Calculated properties

When the (10-14) surface of YPtAs (space group P63/mmc) (ending in PtAs over PtAs and 4 Y) is calculated with DFT (r2SCAN), the surface relaxation Δz of the outer As atoms (relative to the slab center, outward positive) is -0.04 Å and the surface relaxation Δz of the outer Pt atoms (relative to the slab center, outward positive) is -0.49 Å.